DFT results

TASK run on 2H-NbS2, vanadium at the Nb position, site fraction 1/8 (remark: doubtful) finished: net spin magnetisation per cell = 3.831 μB
r²SCAN run on Sc2S3 (space group No. 70), Si at the S position (SiS) (site 2 of 2), site fraction 1/24 finished: net spin magnetisation per cell = 2 μB, max. atomic spin moment m_s = 0.773 μB
GGA-PBEsol run on ScAl4N5 (space group No. 119), neutral Al interstitial (Al_i), 50-atom host supercell (remark: doubtful: the moment doesn't fit the electron count, so bands are partly filled on this k-mesh) finished: net spin magnetisation per cell = 0.851 μB, max. atomic spin moment m_s = 0.172 μB
r²SCAN run on BeTe (space group F-43m), Ir substituting for Be, 1 in 27 (remark: doubtful) finished: net spin magnetisation per cell = 3 μB, max. atomic spin moment m_s = 1.382 μB